Calculated properties

## TiW [Cmmm, no. 65], under biaxial strain of -3% in the (001) plane
GGA-PBE results
density of states N(E) averaged over approximately E_F ± 0.2 eV: 1.459 states/eV per atom
Fermi-surface average of v_F: 3.919 10⁵ m/s
energy relative to the unstrained structure: 30.77 meV/atom
average in-plane normal stress (+ tensile, − compressive): -10.63 GPa